Task: estimate the WC result for ordered MgSe₀.₂₅Te₀.₇₅ (Cmmm, orthorhombic).
Answer: formation energy -0.96 eV per atom

Task: estimate the N12 result for MgLaCu₂P₂ (P3̄m1, trigonal) (remark: doubtful: it relaxed to a cell whose proportions differ from the given one's by over 8%).
Answer: formation energy -0.74 eV per atom

Q: What does DFT (r2SCAN) give for Ti₂MoAu (P4/mmm, tetragonal)?
A: The formation energy is -0.38 eV per atom.

Q: What does hybrid DFT (HSE06) give for HgTlInSnBr4 (Cm)?
A: The formation energy is -0.74 eV per atom.